Simulation summary

r2SCAN+rVV10 gives NbCoPb in F-43m, cubic (remark: doubtful: it includes the strain energy of another functional's geometry) a formation energy from the elements of 0.03 eV/atom.